{"compound": "HfO2(-111) (monoclinic, hydroxylated, terminal OH 2.3/nm², bridging OH 2.3/nm²)", "system": "reaction Ru(dmbd)(CO)3 → RuC9H10O3* (in which the surface's O-H bond parts; Ru(dmbd)(CO)3 = tricarbonyl(2,3-dimethylbutadiene)ruthenium), 1.31 nm² cell, gas at 10 Pa", "method": "transition-state theory on HSE06-D3(BJ)//r2SCAN+rVV10", "remark": "r2SCAN+rVV10 missed its lab check on sticking probabilities; the product can fall back, so it assumes a further step that takes 1 s", "log10 of the site-normalized net reaction rate in s⁻¹ at 150 °C, with competing channels neglected": -5.0, "log10 of the site-normalized net reaction rate in s⁻¹ at 250 °C, with competing channels neglected": -7.2, "log10 of the site-normalized net reaction rate in s⁻¹ at 350 °C, with competing channels neglected": -8.7, "log10 of the site-normalized net reaction rate in s⁻¹ at 450 °C, with competing channels neglected": -9.7}
{"compound": "pristine Cu(110)", "system": "reaction Ru(tmm)(CO)3 → Ru(tmm)(CO)2* + CO* (Ru(tmm)(CO)3 = tricarbonyl(trimethylenemethane)ruthenium), 1.08 nm² cell, gas at 10 Pa", "method": "transition-state theory on optB88-vdW//r2SCAN+rVV10", "remark": "r2SCAN+rVV10 missed its lab check on sticking probabilities; a higher saddle may lie on the way; the adsorbed molecule has a nearly broken bond; the product can fall back, so it assumes a further step that takes 1 s; with estimated vibrations", "log10 of the site-normalized net reaction rate in s⁻¹ at 150 °C, with competing channels neglected": -7.1, "log10 of the site-normalized net reaction rate in s⁻¹ at 250 °C, with competing channels neglected": -5.5, "log10 of the site-normalized net reaction rate in s⁻¹ at 350 °C, with competing channels neglected": -4.5, "log10 of the site-normalized net reaction rate in s⁻¹ at 450 °C, with competing channels neglected": -4.1}
{"compound": "a-Si3N4 with 4.3 NH2/nm² and 4.3 NH/nm²", "system": "tetrakis(dimethylamido)hafnium adsorbed on a full inhibitor layer of benzoic acid (bound by PhCOOH + NH2* → C7H5O2* + NH3; 4.3 per nm²), less one molecule per cell,, 1.16 nm² cell", "method": "r2SCAN+rVV10", "remark": "one patch of a glass that a learned potential made; the slab has a lower form", "shortest H···H distance between the molecule and an inhibitor [angstrom]": 2.19, "vertical position of the precursor's Hf atom relative to the topmost non-hydrogen atom of the unperturbed layer, positive above [angstrom]": 2.1, "net QTAIM (Bader) charge of the adsorbed species [e]": 0.00}
{"compound": "Si(110), with one H on each top Si atom", "system": "reaction Si-H* + HfCl4 → Si-HfCl3* + HCl, 1.25 nm² cell, gas at 10 Pa", "method": "transition-state theory on HSE06-D3(BJ)//r2SCAN+rVV10", "remark": "r2SCAN+rVV10 missed its lab check on sticking probabilities; with estimated vibrations", "log10(k/s⁻¹) from the adsorbed state at 250 °C": -7.1}
{"compound": "distorted bare cubic TaN(100) surface", "system": "reaction Hacac → C5H8O2* (in which its C bonds to the surface's N; Hacac = acetylacetone (enol)), 1.54 nm² cell", "method": "RPBE//r2SCAN+rVV10", "remark": "not checked against measurements; a structure isn't fully relaxed; its electronic state is in doubt; the ideal slab's distortion is peculiar to this cell", "energy of the adsorbed products relative to the separated reactants [eV]": -0.38}
{"compound": "pristine W(110)", "system": "reaction Si(OH)(OtBu)3 → Si(OH)(OtBu)2* + OtBu* (Si(OH)(OtBu)3 = tris(tert-butoxy)(hydroxy)silane) at a full inhibitor layer of (dimethylamino)trimethylsilane (bound by SiMe3(NMe2) → SiC5H14N* + ½ H2; 2.0 per nm²), 1.48 nm² cell, gas at 10 Pa", "method": "transition-state theory on rev-vdW-DF2//r2SCAN+rVV10", "remark": "not checked against measurements; from a constrained structure, not a true saddle; the final products' energy is unknown; the inhibitors move aside, over an unknown barrier; with estimated vibrations", "log10 of the site-normalized net reaction rate in s⁻¹ at 150 °C, with competing channels neglected": -76.3, "log10 of the site-normalized net reaction rate in s⁻¹ at 250 °C, with competing channels neglected": -62.5, "log10 of the site-normalized net reaction rate in s⁻¹ at 350 °C, with competing channels neglected": -53.2}
{"compound": "bare TiN(100) slab", "system": "tricarbonyl(trimethylenemethane)ruthenium adsorbed on a full inhibitor layer of phenylphosphonic acid (bound by PhPO3H2 → PC6H6O3* + ½ H2; 4.5 per nm²), 1.78 nm² cell, gas at 10 Pa", "method": "transition-state theory on r2SCAN+rVV10", "remark": "not checked against measurements; its electronic state is in doubt; with estimated vibrations", "log10 θeq of the intact molecule at 250 °C, neglecting reactions": -10.5}
{"compound": "amorphous SiO2 with 4.1 OH/nm²", "system": "reaction O-[C3H9Si]* + AlH3(NMe3) → O-AlH2(NMe3)* + [C3H9Si]H (AlH3(NMe3) = trihydrido(trimethylamine)aluminium) at a full inhibitor layer of (dimethylamino)trimethylsilane (bound by SiMe3(NMe2) + H* → SiC3H9* + C2H7N; 2.8 per nm²), less one molecule per cell,, 1.45 nm² cell, gas at 10 Pa", "method": "transition-state theory on r2SCAN+rVV10", "remark": "not checked against measurements; from a constrained structure, not a true saddle; one patch of a glass that a learned potential made; the slab has a lower form; with estimated vibrations", "log10 of the site-normalized net reaction rate in s⁻¹ at 150 °C, with competing channels neglected": -5.8, "log10 of the site-normalized net reaction rate in s⁻¹ at 250 °C, with competing channels neglected": -4.9, "log10 of the site-normalized net reaction rate in s⁻¹ at 350 °C, with competing channels neglected": -4.3}
{"compound": "2×1 reconstruction of the Si0.5Ge0.5 (100) surface terminated with one hydrogen per dimerized atom", "system": "reaction Ge-H* + MoO2Cl2 → Ge-MoO2Cl* + HCl, 1.22 nm² cell", "method": "r2SCAN+rVV10", "remark": "one random arrangement of the alloy", "d_Mo-Ge (new bond, product state) [angstrom]": 2.57}
{"compound": "bare C54-phase TiSi2(001)", "system": "reaction [C2H5O]* + MoCl5 → Cl* + [C2H5O]MoCl4 at a full inhibitor layer of ethanol (bound by EtOH → C2H5O* + H*; 5.1 per nm²), 1.57 nm² cell, gas at 10 Pa", "method": "transition-state theory on optB88-vdW//r2SCAN+rVV10", "remark": "not checked against measurements; an unconfirmed saddle; the slab has a lower form; with estimated vibrations", "log10 of the backward rate constant (s⁻¹) at 400 °C": 5.7, "log10 of the reaction probability at 400 °C": -2.6}
{"compound": "amorphous MoO3 with 4.1 OH/nm² (model of the native oxide on Mo)", "system": "reaction O-H* + Ru(tmm)(CO)3 → O-Ru(CO)3(tmm·H)* (Ru(tmm)(CO)3 = tricarbonyl(trimethylenemethane)ruthenium) at a full inhibitor layer of butylphosphonic acid (bound by BuPO3H2 + OH* → PC4H10O3* + H2O; 3.4 per nm²), less one molecule per cell,, 1.46 nm² cell", "method": "rev-vdW-DF2//r2SCAN+rVV10", "remark": "not checked against measurements; from a constrained structure, not a true saddle; one patch of a glass that a learned potential made; the reference layer relaxed to a lower form", "transition-state energy referenced to the reactants at infinite separation [eV]": 1.20, "shift of the transition-state energy by the inhibitor, inhibited less uninhibited surface, each at its best site [eV]": 1.01}
{"compound": "amorphous InGaZnO4 with 6.9 OH/nm²", "system": "reaction Ru(dmbd)(CO)3 → RuC9H10O3* (in which its C bonds to the surface's O; Ru(dmbd)(CO)3 = tricarbonyl(2,3-dimethylbutadiene)ruthenium), 1.16 nm² cell", "method": "r2SCAN+rVV10", "remark": "not checked against measurements; one patch of a glass that a learned potential made; the slab has a lower form", "energy of the adsorbed products relative to the separated reactants [eV]": -0.63}
{"compound": "bare Mo(110)", "system": "reaction [C4H9O3P]H* + MoF6 → [C4H9O3P]MoF5* + HF at a full inhibitor layer of butylphosphonic acid (bound by BuPO3H2 → PC4H10O3* + ½ H2; 5.9 per nm²), 1.54 nm² cell, gas at 10 Pa", "method": "transition-state theory on rev-vdW-DF2//r2SCAN+rVV10", "remark": "not checked against measurements; each molecule is taken to wait as the bound ion; from a constrained structure, not a true saddle; its electronic state is in doubt; the adsorbed precursor is ionized, so this holds only at about one per cell; with estimated vibrations", "activation energy of the reaction from the adsorbed state, from the local Arrhenius slope at 400 °C [eV]": 4.82, "log10(k/s⁻¹) from the adsorbed state at 400 °C": -23.8}
{"compound": "rutile SnO2(110) with 4.7 nm⁻² terminal OH and 4.7 nm⁻² bridging OH", "system": "bis(ethylcyclopentadienyl)ruthenium adsorbed on a full inhibitor layer of (dimethylamino)trimethylsilane (bound by SiMe3(NMe2) + H* → SiC3H9* + C2H7N; 2.3 per nm²), less one molecule per cell,, 1.29 nm² cell", "method": "transition-state theory on optB88-vdW//r2SCAN+rVV10", "remark": "not checked against measurements; sensitive to the slab's thickness; with estimated vibrations", "Arrhenius activation energy of molecular desorption at 250 °C [eV]": 1.20, "150 °C rate constant for desorption as the intact molecule, as log10(k/s⁻¹)": 3.9, "250 °C rate constant for desorption as the intact molecule, as log10(k/s⁻¹)": 6.7, "350 °C rate constant for desorption as the intact molecule, as log10(k/s⁻¹)": 8.5}
{"compound": "pristine Ir(111)", "system": "reaction Hf(NMe2)4 → C8H23HfN4* + H* (by C-H scission; Hf(NMe2)4 = tetrakis(dimethylamido)hafnium) at a full inhibitor layer of (dimethylamino)trimethylsilane (bound by SiMe3(NMe2) → SiC5H14N* + ½ H2; 1.9 per nm²), less one molecule per cell,, 1.59 nm² cell, gas at 10 Pa", "method": "transition-state theory on r2SCAN+rVV10", "remark": "not checked against measurements; assumes that the H is carried off; with estimated vibrations", "log10 of the site-normalized net reaction rate in s⁻¹ at 150 °C, with competing channels neglected": 3.5, "log10 of the site-normalized net reaction rate in s⁻¹ at 250 °C, with competing channels neglected": 4.1, "log10 of the site-normalized net reaction rate in s⁻¹ at 350 °C, with competing channels neglected": 4.0}
{"compound": "bare Ru(0001)", "system": "reaction Rh(acac)3 → Rh(acac)2* + acac* (Rh(acac)3 = tris(acetylacetonato)rhodium), 1.57 nm² cell", "method": "optB88-vdW//r2SCAN+rVV10", "remark": "r2SCAN+rVV10 missed its lab check on barriers; from a constrained structure, not a true saddle", "transition-state energy referenced to the reactants at infinite separation [eV]": -2.53}